rhombohedral Mg-Ni-In compound MgNi2In4 (10-11) (R-3m) (t_film = 11.1 Å) was studied in HSE12s (remark: doubtful: it includes the strain energy of another functional's geometry), where its surface energy equals 0.87 J/m2.

Within hybrid DFT (HSE06), hexagonal Cu-In compound Cu3In (0001) (P6_3/mmc) (t_film = 10.7 Å) (remark: doubtful: it includes the strain energy of another functional's geometry) is found to have a surface energy of 1.01 J/m2.

Within DFT-PBEsol, the (100) surface of YNbN2 (Pnma) (14.0 Å film) is found to have a surface energy of 2.85 J/m2.

Within DFT-PBEsol, orthorhombic Mg-Pd-Ga compound Mg3Pd3Ga2 (010) (Cmcm) (t_film = 9.9 Å) is found to have a surface energy of 1.07 J/m2.

rhombohedral Mg2Zn3S2Te3 (11-20) (R3m) (t_film = 4.2 Å) was studied in DFT (r2SCAN), where its surface energy equals 0.26 J/m2.

Within r2SCAN+SOC, rhombohedral Sc-Ag-Zn-Ga compound Sc4Ag2ZnGa (11-20) (R-3m) (t_film = 7.1 Å) (remark: doubtful: it includes the strain energy of another functional's geometry) is found to have a surface energy of 1.33 J/m2.

The (11-20) surface of CsRbHCl (R3m) (6.8 Å film) was studied in hybrid DFT (HSE06), where its surface energy equals 0.21 J/m2.

Within BEEF-vdW, monoclinic rubidium lithium zinc oxide RbLiZnO2 (100) (C2/m) (t_film = 14.3 Å) (remark: doubtful: it includes the strain energy of another functional's geometry) is found to have a surface energy of 0.57 J/m2.

Within hybrid DFT (HSE06), rhombohedral Ti-Cu-Al compound TiCu2Al4 (11-20) (R3m) (t_film = 7.0 Å) (remark: doubtful: it includes the strain energy of another functional's geometry) is found to have a surface energy of 1.25 J/m2.

tetragonal gallium aluminum antimonide GaAlSb2 (110) (I-42d) (t_film = 13.0 Å) was studied in DFT (r2SCAN), where its surface energy equals 0.61 J/m2.

Within DFT-PBEsol, hexagonal LaZnAsN (11-20) (P6_3mc) (t_film = 6.0 Å) is found to have a surface energy of 0.83 J/m2.

Within DFT-PBEsol, the (11-20) surface of PtSeTe (P3m1) (9.9 Å film) is found to have a surface energy of 0.95 J/m2.